Compound, Space group, Functional, Result, lab value
B₂KNbO₆, No. 148, r²SCAN, electronic dielectric constant 3.41; min. optical phonon freq. 119 cm^-1; highest Γ-point phonon frequency including LO–TO splitting 1428 cm^-1; total width of the hyperbolic bands 465 cm^-1; ω_min of the polar optical modes 120 cm^-1, -
orthorhombic ZnSb, Pbca, HSE, calculated minimum direct band gap 0.95 eV, -
Pb(HCO₂)₂, No. 18, r²SCAN, volume 13.1 Å³/atom, -
CaPd₂Si₂, No. 139, r²SCAN, shear modulus 47 GPa; Young's modulus 123 GPa, -
Li₂NiSn, No. 216, r²SCAN, net magnetization 0.00 μB per atom, -
ZnZr₂, No. 139, r²SCAN, net magnetization 0.00 μB per atom, -
SrHg3Bi, P1, r²SCAN, net magnetization 0.00 μB per atom, -
Ti2Sb, I4/mmm, r²SCAN, volume 18.9 Å³/atom, -
BNOsTh, No. 129, "r2SCAN, at 300 K with vibrations", V(300 K) from r2SCAN with phonon contributions 14.02 Å³/atom, -
KAlSi2O6, C2, r²SCAN, D_calc 2.33 g/cc; ΔE vs. competing phases 45 meV/atom; cohesion energy 6.08 eV per atom, "KAlSi2O6 (leucite, I41/a): density = 2.5 g/cm³, cohesive energy = 5.7718 eV per atom (atomization enthalpy at 298 K, thermochemical enthalpies)"
BO₃Rh, No. 167, DD-r2SCANH with spin-orbit coupling, calculated band gap 3.10 eV, -
PbRbSc, No. 129, HSE, calculated minimum direct band gap 1.14 eV, -
As₃KMg₄, No. 123, r2SCAN+rVV10, static dielectric constant ε_0 14.6, -
Nb₃Re, No. 71, r²SCAN, bulk modulus B 222 GPa, -
N₃Ta₂, No. 115, GGA-PBEsol, calculated band gap 0.00 eV, -
Li7F, P4/nmm, r2SCAN+rVV10, volume 17.2 Å³/atom, -